First-principles data

According to r2SCAN0, monoclinic ordered Ba2Sn0.5Ge0.5P2 (space group P21) (remark: doubtful: it includes the strain energy of another functional's geometry) has an alloy formation enthalpy from the P21/c parent compounds Ba2GeP2 and Ba2SnP2 of 6.922 meV/atom.
According to r²SCAN, triclinic ordered Ba2Sn0.75Ge0.25P2 (space group P1) has an alloy formation enthalpy from the P21/c parent compounds Ba2GeP2 and Ba2SnP2 of 4.596 meV/atom.